Q: What does r2SCAN give for intermetallic Pd<sub>9</sub>In<sub>2</sub>Bi (P4/mmm)?
A: The permittivity at 633 nm (ε1) is -9.6 and the permittivity at 633 nm (ε2) is 30.

Task: estimate the r2SCAN result for intermetallic Mg<sub>2</sub>Ag<sub>3</sub>Ga (Cmmm).
Answer: permittivity at 633 nm (ε1) -16 and permittivity at 633 nm (ε2) 15

Q: What does r2SCAN give for intermetallic ScRhAl (Imma)?
A: The permittivity at 633 nm (ε1) is -2.7 and the permittivity at 633 nm (ε2) is 16.

Q: What does r2SCAN give for Li2BaAl2Ge2 (R-3m)?
A: The permittivity at 633 nm (ε1) is 24 and the permittivity at 633 nm (ε2) is 24.

Q: What does r2SCAN give for intermetallic AgAu<sub>6</sub>Zn<sub>4</sub> (I-42m)?
A: The permittivity at 633 nm (ε1) is -25 and the permittivity at 633 nm (ε2) is 15.

Task: estimate the r2SCAN result for NdNi4Cd (F-43m).
Answer: permittivity at 633 nm (ε1) -9.9 and permittivity at 633 nm (ε2) 21

Task: estimate the r2SCAN result for intermetallic Mg<sub>2</sub>PtCu (Pmmm).
Answer: permittivity at 633 nm (ε1) -17 and permittivity at 633 nm (ε2) 13

Q: What does r2SCAN give for MgInGa4 (Immm)?
A: The permittivity at 633 nm (ε1) is -17 and the permittivity at 633 nm (ε2) is 34.

Q: What does r2SCAN give for intermetallic La<sub>4</sub>Cu (I4/m)?
A: The permittivity at 633 nm (ε1) is -11 and the permittivity at 633 nm (ε2) is 24.

Task: estimate the r2SCAN result for intermetallic Mg<sub>6</sub>AgIn<sub>2</sub> (P-62m).
Answer: permittivity at 633 nm (ε1) -28 and permittivity at 633 nm (ε2) 24

Task: estimate the r2SCAN result for NbMo5 (C2/m).
Answer: permittivity at 633 nm (ε1) -1.0 and permittivity at 633 nm (ε2) 30

Q: What does r2SCAN give for intermetallic Ti<sub>2</sub>V<sub>3</sub>Ru (R-3m)?
A: The permittivity at 633 nm (ε1) is -11 and the permittivity at 633 nm (ε2) is 35.

Q: What does r2SCAN give for Ba3Ga2SnGe (Imm2)?
A: The permittivity at 633 nm (ε1) is 8.9 and the permittivity at 633 nm (ε2) is 15.

Q: What does r²SCAN+rVV10 give for rubidium indium antimonide (Rb<sub>2</sub>InSb<sub>2</sub>) (C2/m)?
A: The permittivity at 633 nm (ε1) is 10 and the permittivity at 633 nm (ε2) is 8.2.

Task: estimate the r2SCAN result for intermetallic CoSn<sub>4</sub> (P3<sub>1</sub>21).
Answer: permittivity at 633 nm (ε1) 5.4 and permittivity at 633 nm (ε2) 45

Q: What does r2SCAN give for intermetallic CaPtInGa (Cmc2<sub>1</sub>)?
A: The permittivity at 633 nm (ε1) is -2.9 and the permittivity at 633 nm (ε2) is 15.

Q: What does r2SCAN give for intermetallic MgGa (I4<sub>1</sub>/a)?
A: The permittivity at 633 nm (ε1) is -14 and the permittivity at 633 nm (ε2) is 43.

Q: What does r2SCAN give for stumpflite (PtSb)?
A: The permittivity at 633 nm (ε1) is -15 and the permittivity at 633 nm (ε2) is 18.

Task: estimate the r2SCAN result for Sc<sub>4</sub>MgC<sub>2</sub>S (P-6m2).
Answer: permittivity at 633 nm (ε1) 8.1 and permittivity at 633 nm (ε2) 11

Q: What does r2SCAN give for LaMg2Au4Zn (R-3m)?
A: The permittivity at 633 nm (ε1) is -13 and the permittivity at 633 nm (ε2) is 20.

Q: What does r2SCAN give for Sr4InO5 (I4)?
A: The permittivity at 633 nm (ε1) is 3.9 and the permittivity at 633 nm (ε2) is 0.04.

Task: estimate the r2SCAN result for intermetallic ScAuZn<sub>2</sub> (F-43m).
Answer: permittivity at 633 nm (ε1) -8.0 and permittivity at 633 nm (ε2) 12

Task: estimate the r2SCAN result for Ca6AgGa2 (P42/mnm).
Answer: permittivity at 633 nm (ε1) -11 and permittivity at 633 nm (ε2) 13

Task: estimate the r2SCAN result for barium iridium oxide (Ba<sub>2</sub>IrO<sub>4</sub>) (I4/mmm).
Answer: permittivity at 633 nm (ε1) 5.1 and permittivity at 633 nm (ε2) 0.45

Q: What does r2SCAN give for magnesium hafnium tantalum nitride (Mg<sub>3</sub>Hf<sub>2</sub>TaN<sub>6</sub>) (C2/m)?
A: The permittivity at 633 nm (ε1) is 4.2 and the permittivity at 633 nm (ε2) is 0.41.

Task: estimate the r²SCAN+rVV10 result for ordered LaBiTe<sub>0.5</sub>Se<sub>0.5</sub> (P4mm).
Answer: permittivity at 633 nm (ε1) 5.5 and permittivity at 633 nm (ε2) 4.3

Q: What does r2SCAN give for Pt2PdSi (Cmcm)?
A: The permittivity at 633 nm (ε1) is -3.6 and the permittivity at 633 nm (ε2) is 18.

Q: What does r2SCAN give for zirconium palladium arsenide (ZrPdAs) (Pmmn)?
A: The permittivity at 633 nm (ε1) is 7.8 and the permittivity at 633 nm (ε2) is 18.

Q: What does r2SCAN give for intermetallic ScHfPtZn (F-43m)?
A: The permittivity at 633 nm (ε1) is -2.6 and the permittivity at 633 nm (ε2) is 9.0.

Q: What does r2SCAN give for intermetallic La<sub>2</sub>Pd<sub>3</sub>ZnAl<sub>4</sub> (P-4m2)?
A: The permittivity at 633 nm (ε1) is -7.3 and the permittivity at 633 nm (ε2) is 13.

Task: estimate the r2SCAN result for intermetallic TaNbNiPd (P4mm).
Answer: permittivity at 633 nm (ε1) 9.8 and permittivity at 633 nm (ε2) 29

Q: What does r2SCAN give for intermetallic Sc<sub>4</sub>Pt<sub>3</sub>Ga (R-3m)?
A: The permittivity at 633 nm (ε1) is -3.8 and the permittivity at 633 nm (ε2) is 7.7.